First-principles data

Task: estimate the optB88-vdW//rev-vdW-DF2 result for the reaction CH3CH* → CH2CH* + H* on Si-terminated NbSi2(10-12) (remark: not checked against measurements).
Answer: reaction energy at infinite separation of the adsorbed species 0.01 eV

Task: estimate the rev-vdW-DF2 result for the carbon-depositing step CCHCHCC(C)O* → CHCHCC(C)O* + C* on the (211) face of iridium (remark: not checked against measurements).
Answer: reaction energy at infinite separation of the adsorbed species 0.09 eV

Task: estimate the rev-vdW-DF2//r2SCAN+rVV10 result for the reaction N-[C2H6ClSi]* + Hf(NMe2)4 → N-Hf(NMe2)3* + [C2H6ClSi]NMe2 (Hf(NMe2)4 = tetrakis(dimethylamido)hafnium) at a full inhibitor layer of dichlorodimethylsilane (bound by SiMe2Cl2 + H* → SiC2H6Cl* + HCl; 2.6 per nm²), less one molecule per cell, on amorphous Si3N4 with 4.3×10¹⁴ cm⁻² NH2 and 4.3×10¹⁴ cm⁻² NH (1.16 nm² supercell) (remark: not checked against measurements; its edge-sharing tetrahedra may be unusually reactive; one patch of a glass that a learned potential made; the slab has a lower form).
Answer: energy of the adsorbed products relative to the separated reactants 1.85 eV and overall energy change of reaction from isolated reactants to isolated products 0.00 eV

Q: What does RPBE//rev-vdW-DF2 give for *MoN(CO) → *Mo(CO) + *N over Mo(110) (remark: this method puts whole depositions too far uphill)?
A: The reaction energy at infinite separation of the adsorbed species is 0.48 eV.

Task: estimate the HSE06-D3(BJ)//r2SCAN+rVV10 with a ωB97M-V cluster correction result for the etch step (*O)2SiF(OH) + HF(g) + NH3(g) → (*O)2SiF2 + H2O(g) + NH3(g) (HF replacing OH, with NH3 as the proton's relay) on α-quartz SiO2(0001) with 9.7 geminal silanols per nm² (1.44 nm² cell) (remark: not checked against measurements).
Answer: relative energy of the separated products (separated reactants = 0) 0.11 eV, energy of reaction from infinitely separated reactants to surface-bound products prior to desorption -0.62 eV and energy cost of releasing both volatile products from the surface into the gas phase 0.73 eV

Task: estimate the optB88-vdW//r2SCAN+rVV10 result for the reaction O-H* + Hf(MeCp)2Me(OMe) → O-Hf(MeCp)2Me* + MeOH (Hf(MeCp)2Me(OMe) = methoxo(methyl)bis(methylcyclopentadienyl)hafnium) at a full inhibitor layer of bis(dimethylamino)dimethylsilane (bound by SiMe2(NMe2)2 + H* → SiC4H12N* + C2H7N; 1.7 per nm²) on amorphous HfO2 with 6.7 OH/nm² (1.19 nm² supercell) (remark: not checked against measurements; a product has no bond to the surface, and might desorb; a surface atom is drawn up, over an unknown barrier; one patch of a glass that a learned potential made).
Answer: energy of the adsorbed products relative to the separated reactants 0.26 eV and overall energy change of reaction from isolated reactants to isolated products 1.29 eV

Q: What does optB88-vdW//rev-vdW-DF2 give for Mo(NH)I* decomposition to Mo(NH)* + I* over Mo/N-terminated β-Mo2N(001) (remark: this method puts whole depositions too far uphill; the program warned about an electronic state)?
A: The reaction energy at infinite separation of the adsorbed species is 0.30 eV.

Q: What does r2SCAN+rVV10//rev-vdW-DF2 give for Hf(NH)Cl4* dissociation into HfCl4* and NH* on the Hf/N-terminated HfN(100) surface (remark: this method puts whole depositions too far uphill; the program warned about an electronic state)?
A: The reaction energy at infinite separation of the adsorbed species is 1.05 eV.